DFT results

When the band of the antisymmetric C-H stretch of CH3 bonded to Si (4 modes per cell) at the reacting site after the step O-H* + SiMe3(NMe2) → O-SiMe2(NMe2)* + CH4 on amorphous SiO$_2$ slab bearing 4.1 OH per square nanometer of surface (1.5 nm² supercell) is calculated with rev-vdW-DF2 (remark: such values missed their lab check in r2SCAN+rVV10; one small patch, and a learned potential made the glass; the product may have lower forms), the intensity-weighted band center in the harmonic approximation is 3024 1/cm.
We ran DFT-PBEsol on the band of the twist of SiH2 bonded to two Si (mixed with the motion of the slab's own bonds; one mode per cell) at the reacting site after the step SiH2(g) → SiH2* (at the two atoms of one dimer (bare Si and bare Si)) on bare Si(001)-2×1 (2.4 nm² supercell) (remark: the product may have lower forms) and found that its harmonic frequency is 524 1/cm.